According to DFT-PBEsol, Nb2TaK3O9 (space group P4mm) (under uniaxial strain of +3% in the [110] direction) has a cell length a of 4.018 Å, a c lattice constant of 11.99 Å, a mass density of 5.392 g/cm³, a mean NN distance of 2.125 Å, a smallest first-neighbour distance of niobium of 1.907 Å and a longest Nb bond length in the first coordination shell of 2.087 Å.
At the DFT-PBE level, In3CuAg2Au9 (space group P3m1) shows a cell length a of 4.616 Å, a c lattice constant of 17.00 Å, a mass density of 12.69 g/cm³ and a mean NN distance of 2.742 Å.
At the DFT-PBEsol level, Ti4GaAlC2 (space group P-6m2) shows a cell length a of 3.042 Å, a c lattice constant of 13.47 Å, a mass density of 4.802 g/cm³ and a mean NN distance of 2.278 Å.
According to DFT-PBE, In3V3N8 (space group P-6) (-0.8% biaxial strain in the (0001) plane) has a cell length a of 8.595 Å, a c lattice constant of 3.306 Å, a mass density of 4.785 g/cm³, a mean NN distance of 1.856 Å, a smallest first-neighbour distance of vanadium of 1.728 Å and a longest V bond length in the first coordination shell of 1.880 Å.
According to rev-vdW-DF2, VWS2Se2 (space group P3m1) (under biaxial strain of +2.4% in the (0001) plane) has a cell length a of 3.315 Å, a c lattice constant of 12.33 Å, a mass density of 6.462 g/cm³, a mean NN distance of 2.447 Å, a smallest first-neighbour distance of tungsten of 2.437 Å and a longest W bond length in the first coordination shell of 2.557 Å.
At the DFT-PBEsol level, ZrTa2C3 (space group P-3m1) shows a cell length a of 3.189 Å, a c lattice constant of 7.828 Å, a mass density of 11.78 g/cm³ and a mean NN distance of 2.240 Å.
At the DFT-PBE level, Ta9Co2S6 (space group P-62m) (+0.75% biaxial strain in the (0001) plane) shows a cell length a of 10.36 Å, a c lattice constant of 3.324 Å, a mass density of 10.43 g/cm³, a mean NN distance of 2.467 Å, a smallest first-neighbour distance of tantalum of 2.419 Å and a longest Ta bond length in the first coordination shell of 2.552 Å.
At the DFT-PBE level, Sn3Al2V (space group C2221) shows a cell length a of 4.963 Å, a lattice parameter b of 12.60 Å and a c lattice constant of 8.458 Å.
According to rev-vdW-DF2, ZnPbSSe (space group P3m1) (under uniaxial strain of +1.5% in the [0001] direction) has a cell length a of 3.927 Å, a c lattice constant of 7.431 Å, a mass density of 6.418 g/cm³, a mean NN distance of 2.599 Å, a smallest first-neighbour distance of selenium of 2.836 Å and a longest Se bond length in the first coordination shell of 3.212 Å.
According to r2SCAN+D3(BJ), W2SSe3 (space group C2/m) (+2% biaxial strain in the (100) plane) has a cell length a of 26.26 Å, a lattice parameter b of 3.331 Å, a c lattice constant of 5.765 Å, a mass density of 8.577 g/cm³, a mean NN distance of 2.480 Å and a smallest first-neighbour distance of selenium of 2.538 Å.
At the DFT-PBEsol level, HfNb2TiSi4 (space group Pmmm) (at 10 GPa) shows a cell length a of 3.543 Å, a lattice parameter b of 4.403 Å, a c lattice constant of 7.488 Å, a mass density of 7.455 g/cm³ and a mean NN distance of 2.558 Å.
According to DFT-PBEsol, NaInSe2 (space group R-3m) has a cell length a of 3.972 Å, a c lattice constant of 20.90 Å, a mass density of 5.158 g/cm³, a mean NN distance of 2.823 Å, a smallest first-neighbour distance of sodium of 3.007 Å and a longest Na bond length in the first coordination shell of 3.007 Å. When it is measured, a = 3.972, c = 20.89 Å (CsCl2I type).